We ran RPBE//rev-vdW-DF2 on CHNH* → HCN* + H* on the Si-terminated CoSi2(111) surface (remark: not checked against measurements) and found that its ΔE_r (each adsorbed species calculated separately) is 0.24 eV. We ran scalar-relativistic CCSD(T) on a neutral Nb atom interacting with a neutral Te atom in vacuum (lowest state found, referenced to the free atoms) (remark: not checked against measurements) and found that its interaction energy at a separation of 2.4 Å is -3.888 eV. We ran HSE06 on a Si vacancy near the interface of HfO2/SiO2 on Si0.75Ge0.25(001) strained to Si (7.3 Å into the Si0.75Ge0.25 from interface 1, the upper (001) face of Si0.75Ge0.25 against SiO2, at a site bonded to 2 Ge + 2 Si) (remark: one site in one model; not converged with the cell's size; a charge may be bound only by the small cell; an unsure charge correction; this method missed its lab check; includes rebonding) and found that its ΔQ (0/-4) is 10.6 amu^½ Å. We ran r2SCAN+rVV10 on the reaction SiH2* → SiH* + H* (decomposition of an adsorbed fragment; the group's H moves to a surface Si atom that is bonded to its site) bridging neighbouring atoms of two dimers in one row (Ge and Ge) on Si(001)-(2×1), bare except at the reaction site (2.36 nm² slab cell) (remark: a state with two lone dangling bonds may have a lower, spin-polarized form) and found that its ΔE_ZPE of the reaction is -0.01 eV. When the etch step (*Si)Si(OH)3 + HF(g) → *SiH + SiF(OH)3(g) (HF breaking the last Si-Si back bond; once the site has reacted with 2 H2O) on (111) surface of silicon with one H atop every top-layer Si atom (lateral cell area of 1.15 nm²) is calculated with transition-state theory on ωB97M-V//r2SCAN+rVV10 (remark: r2SCAN+rVV10 missed its lab check on barriers), the log10 of the gas-surface reaction rate per open site in s⁻¹ at 1 Torr and 25 °C, gas phase as the initial state is -18.7, the log10 of the gas-surface reaction rate per open site in s⁻¹ at 1 Torr and 250 °C, gas phase as the initial state is -9.7, the log10 of the gas-surface reaction rate per open site in s⁻¹ at 1 Torr and 600 °C, gas phase as the initial state is -4.8, the log10 of the rate constant (s⁻¹) from the adsorbed state at 25 °C is -16.2, the log10 of the rate constant (s⁻¹) from the adsorbed state at 250 °C is -4.0 and the log10 of the rate constant (s⁻¹) from the adsorbed state at 600 °C is 2.5. We ran r2SCAN + Boltzmann transport with a constant mean free path on AlB2-type VB2 (r2SCAN-optimized geometry) (remark: this method missed its lab check; the bands' parts of the mean Hall coefficient nearly cancel, so unequal scattering could change even its sign) and found that its Hall carrier concentration n_H at 295 K (from the magnitude of the mean R_H) is 30.2 ×10²² cm⁻³ and its μ_H/λ at 295 K (mean free path λ in nm) is 0.285 cm2/V·s. When the reaction PH3(g) → PH2* + H* (dissociative adsorption; PH2 goes to the Si atom and H to the C atom) at an atom of a step's edge and a top atom bonded to it (bare Si and bare C) on otherwise hydrogen-covered (000-1) face of 4H-SiC with bilayer steps (2.62 nm² slab cell) is calculated with RPBE//r2SCAN+rVV10 (remark: r2SCAN+rVV10 missed its lab check on barriers), the activation barrier from the adsorbed state is 0.55 eV, the ΔE‡ measured from the infinitely separated reactants is 0.41 eV and the reverse barrier is 2.57 eV. When the reaction MeCpH* → (MeCp)* + H* on Ir(111) (MeCpH: 1-methylcyclopentadiene) is calculated with RPBE//rev-vdW-DF2, the forward activation barrier from the adsorbed reactant is 0.66 eV and the transition-state energy referenced to the vapor-phase reactant is -0.13 eV.